* InGaZnO4 (amorphous), Zn atom (neighbours O at 1.96, 1.97, 1.97 and 2.38 Å; nearest metal In at 3.04 Å; 2.77 Å from the defect) at an O vacancy (charge +2; the missing O was bonded to 1 Ga and 2 Zn; nearest metals Zn at 2.2 Å, Ga at 2.5 Å, Zn at 2.8 Å, Ga at 3.1 Å and Ga at 3.5 Å): HSE06 on r2SCAN geometries (remark: such values missed their lab check; a learned potential made the glass) quadrupole coupling C_Q of ⁶⁷Zn 45.4 MHz, field-gradient asymmetry η 0.33